Computed values

compound  space group  theory  result
Cl8 Li5 Mn1  No. 65  r2SCAN+U  heat of formation -1.83 eV per atom
Al2 Bi2 Cs2 O7  No. 164  DFT-r2SCAN  per-atom electron population of the occupied Al(3p) states 0.7; band center ε_3p − E_VBM of occupied Al states -2.59 eV; per-atom electron population of the occupied O(2p) states 5.1; band center ε_2p − E_VBM of occupied O states -1.53 eV
Mn1 Pt9 Sc2  No. 123  DFT-r2SCAN  elastic tensor component C11 313 GPa; elastic tensor component C12 173 GPa; elastic tensor component C13 173 GPa; elastic tensor component C33 315 GPa; elastic tensor component C44 115 GPa; elastic tensor component C66 115 GPa
C1 N3 Sn4 Zr8  No. 164  DFT-r2SCAN  heat of formation -1.13 eV per atom
V3Se2S2  C2/m  DFT-r2SCAN  plasma energy ħω_p 0.38 eV; √⟨v_F²⟩ 1.60 ×10⁵ m/s; resistivity–mean free path product (ρλ) 633 ×10⁻¹⁶ Ω m²; smallest intraband plasma frequency 0.20 eV; ħω_p (max) 0.56 eV; product of bulk resistivity and mean free path (ρ_0λ) along the optimal axis 308 ×10⁻¹⁶ Ω m²
Co8 N1  No. 225  DFT-r2SCAN  interband contribution to ε_2 at 0.5 eV 119; interband contribution to ε_2 at 0.75 eV 81; interband contribution to ε_2 at 1 eV 54; interband contribution to ε_2 at 1.25 eV 33; interband contribution to ε_2 at 1.5 eV 27; interband contribution to ε_2 at 2 eV 24
Nb4CP2  P-62m  DFT-r2SCAN  per-atom electron population of the occupied Nb(4d) states 4.3; centre of gravity of the occupied Nb 4d states with respect to the Fermi energy -3.28 eV; per-atom electron population of the occupied C(2p) states 3.2; centre of gravity of the occupied C 2p states with respect to the Fermi energy -4.62 eV; per-atom electron population of the occupied P(3p) states 3.5; centre of gravity of the occupied P 3p states with respect to the Fermi energy -4.74 eV
Au1 In2 Pt2  No. 71  DFT-r2SCAN  heat of formation -0.40 eV per atom